## individual tantalum atom adsorbed on the (0001) surface of ruthenium under an equibiaxial compressive strain of 1.5%
r2SCAN+rVV10 results
remark: this method missed its lab check on metal adatoms
adsorption energy from the free atom (negative if bound): -7.927 eV

## diamond cubic elemental silicon, Au_Si-Te_Si complex, charge 0, spin 1/2, about Cs symmetry, nucleus: Au with 3 Si at 2.35 to 2.38 Å and 1 Te at 2.75 Å, part of the defect and with the most spin
PBEsol on HSE06 geometries results
remark: transition-metal guests' couplings missed their lab check; the orbital term is left out, and may be large
isotropic ¹⁹⁷Au hyperfine coupling a: -16.3 MHz
axial ¹⁹⁷Au hyperfine coupling b (A∥ = a + 2b): 16.5 MHz

## reaction Ni(CH2CHCH2)2* → Ni(CH2CHCH2)(CH2CCH2)* + H* on Ni-terminated δ-Ni2Si(100) (axes b < a < c) precovered with 7.6 H per nm², 1.05 nm² surface supercell
harmonic transition-state theory on r2SCAN+rVV10//rev-vdW-DF2 results
remark: the same calculation in rev-vdW-DF2 missed its lab check on clean surfaces' barriers; the layer rearranges into a higher form than its reference, and a lower one may exist; the barrier may be too low, as DFT didn't follow the whole path; may be too fast, as any rise to the separated fragments isn't counted
log10 of the forward rate constant in s⁻¹ (200 °C): 4.5
log10 of the forward rate constant in s⁻¹ (300 °C): 6.0
log10 of the forward rate constant in s⁻¹ (400 °C): 7.1
log10 of the reaction probability per collision from the gas (300 °C, if the layer doesn't block it): 0.0

## amorphous In-Ga-Zn oxide (In:Ga:Zn = 5:1:6), In atom (bonded to 6 O; 3.99 Å from the defect) at an O vacancy with one H 3.3 Å away (charge -1; as H on metal; the missing O was bonded to 2 In and 2 Zn; the metals nearest to the vacant site are In at 1.6 Å, Zn at 1.8 Å, Zn at 2.0 Å, Zn at 2.3 Å and Zn at 3.6 Å)
r2SCAN results
remark: such values missed their lab check, which had only other elements; a learned potential made the glass; it may ionize in a larger cell; metals trap two of the electrons, and in HSE06 such forms are almost never as stable as charge +1
quadrupole coupling C_Q of ¹¹⁵In: 224 MHz
field-gradient asymmetry η: 0.80

## PdSi (palladium monosilicide) (Pnma, orthorhombic), free-standing 0.86 nm thick (010) film, 5-monolayer film, J ∥ [001], 300 K
r2SCAN results
remark: not checked against measurements
ballistic conductance per width: 4.02 G₀/nm
ballistic conductance per cross-sectional area: 0.362 ×10¹⁵ S/m²
ratio to the bulk's ballistic conductance per area: 0.791
ratio to the bulk's conductivity (at the same constant relaxation time): 0.409

## Ir_1 on Ag(110)
transition-state theory on PBEsol with r2SCAN+rVV10's prefactor results
remark: the same calculation in r2SCAN+rVV10 missed its lab check on barriers; the adatom is metastable, as it's lower once it enters or rearranges the surface; functionals disagree on its spin
rate per path of hopping in the second easiest direction (25 °C): 7.9e-28 s⁻¹
rate per path of hopping in the second easiest direction (100 °C): 7.3e-20 s⁻¹
rate per path of hopping in the second easiest direction (250 °C): 8.7e-11 s⁻¹
rate per path of hopping in the second easiest direction (400 °C): 9.4e-06 s⁻¹

## diamond (Fd-3m) with Sb on 0.781% of the C sites (1.4×10²¹ cm⁻³), periodic array of neutral dopants, at the undoped r2SCAN lattice, no spin-orbit coupling
LAK on r2SCAN geometries results
remark: the same calculation in HSE06 missed its lab check
optical effective mass (undoped host with as many electrons in rigid bands): 0.413 m_e
unscreened plasma energy (undoped host with as many electrons in rigid bands): 2.15 eV

## monoclinic zirconium oxide (P2₁/c, monoclinic), Ca_Zr-Cl_O complex, charge 0, spin 1/2, on the O site with 3 Zr at a mean 2.09 Å, about C1 symmetry, nucleus: Zr with 6 O at 2.06 to 2.19 Å and 1 Cl at 2.48 Å, 4.42 Å from the atom with the most spin
PBEsol on HSE06 geometries results
remark: this charge is never the stable one; the isotropic part is numerically unsure by about 3 MHz; the isotropic part lacks core polarization
isotropic ⁹¹Zr hyperfine coupling a: -2.25 MHz

## Sb at an Zr site in a-Ru₅₀Zr₅₀, averaged over sites
PBEsol on r2SCAN geometries results
remark: not checked against measurements; a learned potential made the glass; only 1 site gave a value; sites were chosen for an easy hop of the host's atom
binding energy to a neighbouring Zr vacancy (positive if they attract): 0.30 eV
barrier to hop into a neighbouring Zr vacancy: 0.32 eV

## the aqueous cleavage of the Si-O bond of Si(OSiH3)2(CH3)-OSiH3 (a cluster model of a low-k organosilicate) by water (helped by acetic acid), 3 further explicit waters, etchant at 1 mol/L, associative path
r2SCAN-D4/SMD//B3LYP-D4 results
remark: this method missed its lab check; the change with temperature is unreliable
log10 of the Eyring rate per bond in s⁻¹ (80 °C, 1 mol/L of etchant): -1.3

## HfSiO4 (I41/amd), Ti on Hf's site next to a vacancy of Si, charge -1, spin 1/2, about C2v symmetry, nucleus: Hf with 8 O at 2.10 to 2.26 Å, 4.78 Å from the atom with the most spin, mean of 2 alike
HSE06 results
remark: the isotropic part lacks core polarization
isotropic ¹⁷⁷Hf hyperfine coupling a: -0.71 MHz
axial ¹⁷⁷Hf hyperfine coupling b (A∥ = a + 2b): -0.03 MHz

## zinc blende boron nitride, C_N-Si_B complex, charge 0, atom: B with 1 C at 1.55 Å and 3 N at 1.56 to 1.59 Å, 1.5 Å from the defect
r2SCAN results
Bader charge of B (ground state): 2.12 e
change in the Bader charge of B (from the perfect crystal): -0.07 e

## thermally activated (plasma-free) ALD of Mo₅Si₃ on Mo₅Si₃(110) with Si termination, half-cycles in the order MoI₄, SiH₂Cl₂, doses: 10 Pa for 2 s then 100 Pa for 10 s, with 5 s purges
a mean-field microkinetic model on rev-vdW-DF2 (worse than guessing on published processes) results
remark: this model missed its lab check; growth from the precursor alone may be false; some by-products' volatility is assumed; self-limited growth, off the film's composition; the outcome rests on a by-product's vapour pressure, which is very unsure
net Mo growth per cycle (400 °C): 1.2 atoms/nm²
net Si growth per cycle (400 °C): 2.4 atoms/nm²

## an O vacancy with added NH near the interface of amorphous La2O3 on amorphous SiO2, 1.8 Å into the amorphous La2O3 from interface 1
TASK results
remark: one site in one model; a metastable level in HSE06; the passivant doesn't stay bonded at the defect; its depth differs with its charge; the same calculation in HSE06 missed its lab check
transition level above valence band of amorphous La2O3 (-1/-2): 2.95 eV

## low-density a-InGaZnO₄ (ρ = 5.53 g/cm³), O atom (neighbours In at 2.01 Å (which has 5 O), In at 2.08 Å (5 O), In at 2.59 Å (6 O)), quenched structure 4, no defects, broadening of 1 eV, energy axis shifted so the ZnO peak matches experiment
LAK with a full core hole on r2SCAN geometries results
remark: not checked against measurements; a learned potential made the glass
peak cross-section of the O K-edge absorption (1st of 5 peaks): 0.87 Mb
peak cross-section of the O K-edge absorption (2nd of 5 peaks): 0.56 Mb
peak cross-section of the O K-edge absorption (3rd of 5 peaks): 0.64 Mb
peak cross-section of the O K-edge absorption (4th of 5 peaks): 0.43 Mb
peak cross-section of the O K-edge absorption (5th of 5 peaks): 0.42 Mb

## freestanding Hf₀.₅Zr₀.₅O₂ membrane with (101) faces and 6 cation layers, derived from the tetragonal P42/nmc polymorph, (hkl) relative to a 3.6 Å × 3.6 Å × 5.2 Å cell, planes alternately Hf and Zr, adsorbate-free, 1 Mg on Hf sites with 1 V_O per 45 Å² cell, dopants one cation layer below the surface
LDA on r2SCAN+rVV10 geometries results
remark: the same calculation in r2SCAN+rVV10 missed its lab check; the doped film is only metastable; includes the doped film's leaving its phase with the dopants in the middle
segregation energy from the film's middle (negative if favorable): -0.401 eV per Mg

## HfZrO₄ (hafnium zirconate) (P-1, triclinic), Pd_Hf center, alloy with ordered site occupancies
r2SCAN results
remark: the spin is unsure
local moment on the Pd atom (charge -3, in its PAW sphere): 0.73 μB

## TiO₂ termination of the clean tetragonal SrTiO₃(001) surface, etch step Br2(g) → Br (on 1 O) + Br (on 1 Ti) (Br2 breaking its Br-Br bond), surface unit cell of 1.21 nm²
ωB97M-V//r2SCAN+rVV10 results
remark: not checked against measurements; a lower path may exist
activation barrier (from the adsorbed state): 0.32 eV
transition-state energy (relative to the separated reactants): -0.14 eV
reverse barrier: 0.69 eV

## Pd₂Si (dipalladium silicide) (P-62m, hexagonal), Naᵢ center
optB86b-vdW on r2SCAN geometries results
remark: not checked against measurements
solution energy (against bulk Na): 1.26 eV

## α-aluminium oxide (R-3c, rhombohedral), C_Al-La_Al complex, charge 0, spin 1/2, about C1 symmetry, nucleus: La with 10 O at 2.11 to 2.97 Å, part of the defect, 3.17 Å from the atom with the most spin
PBEsol on HSE06 geometries results
remark: the isotropic part lacks core polarization
isotropic ¹³⁹La hyperfine coupling a: 6.83 MHz
axial ¹³⁹La hyperfine coupling b (A∥ = a + 2b): 2.78 MHz

## MoN (Pnma), Os on N's site, rich limits set by the pure elements or spontaneous vacancies, ignoring other compounds
r2SCAN results
remark: not checked against measurements; the perfect host can distort, which makes this less sure
solution energy (Mo-rich, Os from bulk Os): 7.11 eV
solution energy (N-rich, Os from bulk Os): 8.14 eV

## amorphous SiO₂ surface at a coverage of 4.1 OH per nm², Cl atom (in a molecule with no bond to the surface; bonded to W; one of 6 alike) of intact adsorbed WCl6, surface concentration Γ = 0.69 nm⁻²
r2SCAN+rVV10 results
remark: one small patch, and a learned potential made the glass; the surface is metastable, as it has a lower form
bond length Cl-W: 2.29 Å
height above the adsorbate-free surface's top heavy atom: 0.6 Å

## extra Cs atom in porous OSG (SiCOH) with CH3:Si = 2:3, in the +1 charge state, mean over the most stable site of each cell
r2SCAN results
remark: the glass is a bond-switching model
Bader charge of Cs: 0.94 e
net spin moment: 0.0 μB

## N(CH₃)₂* → CH₃NCH₂* + H* on C-precovered, Si-terminated Mo₃Si(110) (8.9 C/nm²), 1.35 nm² surface supercell
harmonic transition-state theory on RPBE//rev-vdW-DF2 results
remark: the surface itself rearranges; the barrier may be too high, as the path starts above the reactants' lowest state; the layer rearranges into a higher form than its reference, and a lower one may exist; may include a further rebuilding of the surface
log10 of the forward rate constant in s⁻¹ (200 °C): -3.2
log10 of the forward rate constant in s⁻¹ (300 °C): -0.5
log10 of the forward rate constant in s⁻¹ (400 °C): 1.4
log10 of the backward rate constant in s⁻¹ (300 °C, per site at unit coverages): 5.4